Calculated properties

We ran r2SCAN meta-GGA on Ba3Sc2NbO9 [P-3m1] and found that its Sc-site V<sub>zz</sub> is -0.25 ×10²¹ V/m², its EFG asymmetry (Sc) is 0.00, its magnitude of C<sub>Q</sub>(Sc) is 1.33 MHz, its highest-frequency Sc NQR line is 0.286 MHz, its Nb-site V<sub>zz</sub> is 0.16 ×10²¹ V/m² and its EFG asymmetry (Nb) is 0.00.
We ran HSE06 hybrid DFT on Na<sub>2</sub>ThTeO<sub>6</sub> [R-3] and found that its computed min. direct gap is 5.43 eV, its computed band gap with SOC is 5.06 eV and its computed smallest direct gap including spin–orbit coupling (SOC) is 5.44 eV.
When intermetallic Ti<sub>8</sub>AlSn<sub>2</sub> [C2/m] is calculated with r2SCAN meta-GGA, the ΔH<sub>f</sub> is -0.28 eV atom⁻¹.
We ran r2SCAN meta-GGA on intermetallic Hf<sub>4</sub>Ga<sub>3</sub> [P6/mmm] and found that its 5d-projected electron count per Hf site in the occupied bands is 3.0, its E<sub>F</sub>-referenced center of mass of the occupied Hf 5d partial DOS is -1.79 eV, its 4s-projected electron count per Ga site in the occupied bands is 1.0, its E<sub>F</sub>-referenced center of mass of the occupied Ga 4s partial DOS is -7.09 eV, its 4p-projected electron count per Ga site in the occupied bands is 2.4 and its E<sub>F</sub>-referenced center of mass of the occupied Ga 4p partial DOS is -3.50 eV.
When ScInTe2 [R3m] is calculated with HSE06 hybrid DFT, the computed band gap is 0.00 eV.
When Sc5P4S [I4/m] is calculated with r2SCAN meta-GGA, the density of states at the Fermi energy is 0.19 per eV per atom.
When C16H10CdN4O4S2 [P-1] is calculated with r2SCAN+rVV10 shifted to the HSE06 gap, the photon energy hν at the 1 per micron onset of direct absorption is 3.75 eV, the computed absorption onset energy minus bandgap is 0.06 eV, the photon energy hν at the 10 per micron onset of direct absorption is 4.01 eV, the direct contribution to the absorption coefficient at 589 nm is 0.00 per μm and the ideal PCE at 0.5 μm absorber thickness (direct transitions only) is 0.4 %.
We ran r2SCAN meta-GGA on Ac2N2Se [C2/c] and found that its Ac-site V<sub>zz</sub> is 17.0 ×10²¹ V/m², its EFG asymmetry (Ac) is 0.99, its N-site V<sub>zz</sub> is 5.91 ×10²¹ V/m², its EFG asymmetry (N) is 0.19, its magnitude of C<sub>Q</sub>(N) is 2.92 MHz and its highest-frequency N NQR line is 2.33 MHz.